First-principles data

## wolframite-type GaNbO₄, V_Nb[0], under niobium-rich conditions
r2SCAN results
formation energy before relaxation: 18.22 eV
total moment difference (final − initial): 1 μ_B

## Rb₂LuSi₄O₁₀F [P2₁/m], V_Rb[0], lattice site 2e, (x, y, z) = (0.08, 0.25, 0.08), at the Rb-rich chemical potential
r2SCAN results
formation energy before relaxation: 5.99 eV
total moment difference (final − initial): 1 μ_B

## Ti₃C₂N [Immm], V_C[0], under carbon-rich conditions
r2SCAN results
formation energy before relaxation: 1.63 eV
total moment difference (final − initial): 0.0 μ_B

## Y-Rh-Sn compound Y₂Rh₃Sn₅ [Cmc2₁], V_Sn[0], 4a site (0, 0.21, 0.24), Sn-rich conditions
r2SCAN results
formation energy before relaxation: 2.16 eV
total moment difference (final − initial): 0.0 μ_B

## Mg2CrN3 [Cmc21], neutral Mg vacancy, Mg-rich
r2SCAN results
formation energy before relaxation: 4.90 eV
total moment difference (final − initial): -2 μ_B

## CoN [F-43m], neutral N vacancy, N-rich
r2SCAN results
formation energy before relaxation: 1.15 eV
total moment difference (final − initial): 0.3 μ_B

## calcium bismuth scandium oxide (Ca₂BiScO₆) [P2₁/c], V_O[0], lattice site 4e, (x, y, z) = (0.36, 0.2, 0.06), at the O-rich chemical potential
r2SCAN results
formation energy before relaxation: 4.25 eV
total moment difference (final − initial): 0.0 μ_B

## nickel hafnium antimonide (Ni₂HfSb) [P6₃/mmc], V_Hf[0], under hafnium-rich conditions
r2SCAN results
formation energy before relaxation: 3.75 eV
total moment difference (final − initial): 0.0 μ_B